Simulation summary

With HSE06 on r²SCAN+rVV10 geometries, we obtain for a free-standing (100) film of 7 cation layers cut from tetragonal (P42/nmc) HfO2 (indexed on a 3.6 × 3.6 × 5.2 Å cell, bare) (remark: this method missed its lab check; the k-mesh can miss a band edge) a bulk-referenced ionization potential (average of the two surfaces) of 6.83 eV.